DFT results

rev-vdW-DF2 predicts that a lone silicon adatom on monolayer WS2 (remark: the same calculation in r2SCAN+rVV10 missed its lab check on barriers; assumes that the spin changes freely along the path) has a surface migration energy by the hopping mechanism, easiest direction of 0.292 eV.